Calculated properties

the barium zirconium antimonide BaZrSb₆ (C2/m) was studied in PBE, where its shortest Sb–neighbor distance in the first coordination shell equals 2.873 Å and its longest Sb–X distance (X = first-shell neighbor) equals 3.071 Å. Ge2 Sb2 Se1 Te4 (Cm) was studied in PBEsol, where its shortest Sb–neighbor distance in the first coordination shell equals 2.746 Å and its longest Sb–X distance (X = first-shell neighbor) equals 3.148 Å. Within PBE+D3(BJ), NaSb2NbO6 (P4mm) (at 1 GPa) (remark: doubtful) is found to have a shortest Sb–neighbor distance in the first coordination shell of 1.998 Å. Ga1 In1 P1 Sb1 (Cm) was studied in PBEsol, where its shortest Sb–neighbor distance in the first coordination shell equals 2.611 Å and its longest Sb–X distance (X = first-shell neighbor) equals 2.871 Å. Within PBE, K1 Sb1 Se2 (P2/c) is found to have a shortest Sb–neighbor distance in the first coordination shell of 2.605 Å and a longest Sb–X distance (X = first-shell neighbor) of 2.946 Å.